Simulation summary

tetragonal WO₃ (P4/ncc, no. 130), +1.5% uniaxial strain along [001], other dimensions held / DFT (PBEsol) (remark: doubtful: the reference from which the result counts may be unsound) / strain-induced change in total energy 0.220 meV per atom
rutile MgF₂ (P4₂/mnm, no. 136), -3% biaxial strain in the (001) plane / DFT (PBEsol) / strain-induced change in total energy 13.30 meV per atom / mean in-plane normal stress in the tension-positive convention -6.182 GPa
tetragonal In₅Ni (I4/mcm, no. 140), -0.75% biaxial strain in the (001) plane / PET-OMat-S (machine-learned potential) / strain-induced change in total energy 0.504 meV per atom / mean in-plane normal stress in the tension-positive convention -0.479 GPa
BaRhSi (P213), -2% biaxial strain in the (110) plane / CHGNet 0.3.0 (machine-learned potential) / strain-induced change in total energy 3.461 meV per atom / mean in-plane normal stress in the tension-positive convention -1.149 GPa
MnFe3Ni12 (P4/mmm), +0.5% uniaxial strain along [110] / CHGNet 0.3.0 (machine-learned potential) / strain-induced change in total energy 0.101 meV per atom / applied uniaxial stress (σ > 0 for tension) 0.555 GPa
orthorhombic PbGe₂Si₅ (Pmm2, no. 25), +2.4% uniaxial strain along [001] / PET-OMAD-S (machine-learned potential) / strain-induced change in total energy 2.888 meV per atom / applied uniaxial stress (σ > 0 for tension) 1.773 GPa
orthorhombic NbAlO₄ (P2₁2₁2, no. 18), +0.5% biaxial strain in the (100) plane / DFT (PBEsol) / strain-induced change in total energy 0.446 meV per atom / mean in-plane normal stress in the tension-positive convention 1.681 GPa
SrPbGe2O6 (Fm-3m), +1.5% uniaxial strain along [111] / rVV10 / strain-induced change in total energy 2.350 meV per atom / applied uniaxial stress (σ > 0 for tension) 4.401 GPa
trigonal Al₂Cr₃NbC₂ (P3m1, no. 156), -2% biaxial strain in the (0001) plane / r2SCAN meta-GGA / strain-induced change in total energy 11.97 meV per atom / mean in-plane normal stress in the tension-positive convention -8.316 GPa
tetragonal SnZrSi₂O₈ (I4̄, no. 82), +1.5% biaxial strain in the (001) plane / MS-B86bl / strain-induced change in total energy 5.507 meV per atom / mean in-plane normal stress in the tension-positive convention 6.291 GPa
monoclinic BiAs₃Se₆ (P2₁/m, no. 11), -0.75% biaxial strain in the (001) plane / PET-MAD-S 1.6 (machine-learned potential) / strain-induced change in total energy 0.555 meV per atom / mean in-plane normal stress in the tension-positive convention -0.445 GPa
trigonal Sn₄CuNi₂Co (P3m1, no. 156), +3.38% shear strain between [0001] and [11-20] / PET-MAD-S 1.6 (machine-learned potential) / strain-induced change in total energy 4.371 meV per atom / tangential stress 2.396 GPa